Computed values

With DFT-PBE, we obtain for GaAl2As2P (space group Cm) (+1.2% uniaxial strain along [100]) a lattice constant a of 13.42 angstrom, a lattice constant b of 3.996 angstrom, a c-axis lattice parameter of 5.645 angstrom, a crystal density of 3.698 g cm⁻³, an avg. NN distance rNN of 2.427 angstrom and a distance from arsenic to the closest atom in its first coordination shell of 2.470 angstrom.

With rVV10, we obtain for WP (space group P-6m2) an electronic density of states near the Fermi level (within about 0.2 eV) of 0.418 states/eV per atom and a ⟨vF⟩ of 6.326 10⁵ m/s.

Calculations on PtNiGe (space group Pmn21) with DFT-PBEsol yield a crystal density of 13.03 g cm⁻³, an avg. NN distance rNN of 2.363 angstrom, a lattice constant a of 3.551 angstrom, a lattice constant b of 6.467 angstrom, a c-axis lattice parameter of 7.246 angstrom and a mean distance between the Pt site and its first-shell neighbors of 2.747 angstrom.

Calculations on Zn3CO (space group R32) with rev-vdW-DF2 yield a volume per atom of 14.1 Å³ per atom.

Calculations on FeNiP (space group Pm) (+1% biaxial strain in the (010) plane) with DFT-PBEsol yield a largest atomic spin magnetic moment of 2.118 μB.

Calculations on ordered Mg0.75Cd0.25 (space group Pm-3m) (+2.4% uniaxial strain along [001]) with DFT-PBEsol yield an electronic density of states near the Fermi level (within about 0.2 eV) of 0.414 states/eV per atom, a ⟨vF⟩ of 10.33 10⁵ m/s, an E_strained − E_unstrained of 1.680 meV atom⁻¹ and a uniaxial tensile stress (negative in compression) of 0.795 GPa.

With CHGNet 0.3.0 (machine-learned potential), we obtain for ZrTiNbN3 (space group Imm2) (-2.4% biaxial strain in the (001) plane, other dimensions held) an E_strained − E_unstrained of 21.61 meV atom⁻¹ and an average in-plane stress (tensile positive) of -14.30 GPa.

Calculations on a 2D form of SnSSe with DFT (LDA) (remark: doubtful: the gap is so narrow that the bands may be crossed or inverted) yield a calculated bandgap of 0.05 eV.

Calculations on SrCaZr2O6 (space group Imm2) with SevenNet-l3i5 (machine-learned potential) yield an incompressibility of 150 GPa.

Calculations on InPS4 (space group I-4) (-1.5% biaxial strain in the (100) plane) with DFT-r2SCAN yield a lowest q = 0 optical phonon frequency ν_opt (minus sign if imaginary) of 83.94 cm-1, a mean electronic dielectric constant ε∞ of 5.213 and a static refractive index n(0) averaged over directions of 2.283. As measured, unstrained InPS4 (I-4) has a refractive index of 2.3784 (at 577 nm, in the basal plane).

Calculations on rhombohedral Al4C3 with DFT-PBE yield a calculated minimum direct energy gap of 2.000 eV.

Calculations on HgS (space group P3221) with PBE+D3(BJ) yield a calculated minimum direct energy gap of 1.114 eV. Experiment gives it a band gap of 2.1 eV (red form).

Calculations on FeCo2Pt3Ni2 (space group P4mm) with MACE-MPA-0 (machine-learned potential) yield a volume per atom of 13.0 Å³ per atom.

With MACE-MPA-0 (machine-learned potential), we obtain for LaCrTeO6 (space group P-31c) (+0.75% uniaxial strain along [11-20]) a volume per atom of 13.7 Å³ per atom.

With DFT-r2SCAN, we obtain for CuZnSTe (space group R3m) an electronic density of states near the Fermi level (within about 0.2 eV) of 0.388 states/eV per atom and a ⟨vF⟩ of 4.781 10⁵ m/s.

Calculations on InBNP (space group P-6m2) (on the lattice of GaBNP) with rev-vdW-DF2 yield an electronic density of states near the Fermi level (within about 0.2 eV) of 0.143 states/eV per atom.

With r2SCAN+rVV10, we obtain for HfSSe (space group C2/m) (at 6 GPa) a volume per atom of 21.2 Å³ per atom.

With SevenNet-0 (machine-learned potential), we obtain for ZrSnGe4Si2O16 (space group Cm) (-2.4% uniaxial strain along [001]) a volume per atom of 9.9 Å³ per atom.

With SevenNet-0 (machine-learned potential), we obtain for Ta4NiAl11 (space group C222) (-2% biaxial strain in the (001) plane) a volume per atom of 15.4 Å³ per atom.

With vdW-DF-cx, we obtain for CrPC (space group R-3m) (at 2 GPa) an electronic density of states near the Fermi level (within about 0.2 eV) of 0.678 states/eV per atom.

Calculations on CaTiO2Te (space group P3m1) (+2.25% shear strain between [0001] and [1-100]) with SevenNet-0 (machine-learned potential) (remark: without LO-TO splitting) yield an ω_max(Γ) of 530 cm-1.

Calculations on Pb2FeBiO6 (space group P4/mmm) with DFT-PBE (remark: doubtful) yield an electronic density of states near the Fermi level (within about 0.2 eV) of 0.181 states/eV per atom and an electron spin polarization in an energy window around EF of -9.11 %.

With DFT-PBEsol, we obtain for LiTl3Ga3Bi (space group P4mm) (+3.6% shear strain between [110] and [001]) an electronic density of states near the Fermi level (within about 0.2 eV) of 0.270 states/eV per atom, an E_strained − E_unstrained of 1.237 meV atom⁻¹ and a shearing stress of 0.495 GPa.

Calculations on Lu4PdGe8 (space group Pmm2) (at 10 GPa) with DFT (LDA) yield a volume per atom of 17.2 Å³ per atom.